Simulation summary

initially bare Mo(100), after adsorbing 10.1 H per nm² (0.79 nm² cell) was studied in r2SCAN+rVV10 (remark: from a provisional projection; r2SCAN+rVV10's magnetism here may be an artefact), where its mean ICOHP of the intact Mo–Mo back bonds before modification, for surface Mo bonded to 2 H of the added atoms equals -2.18 eV and its avg. ICOHP (Mo–Mo back bonds, intact), after modification, surface Mo bound to 2 added H equals -1.79 eV.